DFT results

Formula & System & Theory & Remark & Result \\
\hline
gaseous (1,5-cyclooctadiene)(ethylcyclopentadienyl)iridium (Ir(EtCp)(cod)) & Ir atom (bonded to 9 C), isolated molecule & r²SCAN ΔSCF on r²SCAN+rVV10 geometries & its lab check passed, but lacked some of these elements; less sure for a transition metal in a compound & core-level Ir 4f7/2 binding-energy shift (relative to Ir bonded to 6 O in gaseous Ir(acac)3) -0.73 eV; initial-state part of the Ir 4f7/2 shift (relative to Ir bonded to 6 O in gaseous Ir(acac)3) -0.64 eV; final-state (screening) part of the Ir 4f7/2 shift (relative to Ir bonded to 6 O in gaseous Ir(acac)3) -0.09 eV \\
Ir(111) slab with a p(2×2) array of O adatoms in threefold fcc positions (¼ monolayer) & Ir atom (bonded to H and 9 C) of intact adsorbed (1,3-cyclohexadiene)(methylcyclopentadienyl)iridium, coverage 0.98 per nm² & r²SCAN ΔSCF on r²SCAN+rVV10 geometries & not checked against measurements; less sure for a transition metal in a compound & core-level Ir 4f7/2 binding-energy shift (relative to Ir bonded to 9 C in gaseous Ir(MeCp)(chd), after adding the adsorbate-free surface's work function) 0.95 eV; initial-state part of the Ir 4f7/2 shift (relative to Ir bonded to 9 C in gaseous Ir(MeCp)(chd), after adding the adsorbate-free surface's work function) 2.61 eV; final-state (screening) part of the Ir 4f7/2 shift (relative to Ir bonded to 9 C in gaseous Ir(MeCp)(chd), after adding the adsorbate-free surface's work function) -1.66 eV \\